Computed values

[DFT-r2SCAN] Gd4Ru6O19 (I23), (110) surface, ending in O (out of GdO3) over Ru and, on the other side, ending in O over O, GdO2 (out of GdO3) and Ru: surface energy averaged over both terminations = 1.27 J/m², mean direction-averaged surface stress (tensile positive) = 0.2 N/m
[DFT-r2SCAN] CaPtSi3 (I4mm), (101) surface, ending in half a plane of Ca over Si: surface energy averaged over both terminations = 1.08 J/m², mean direction-averaged surface stress (tensile positive) = 1.1 N/m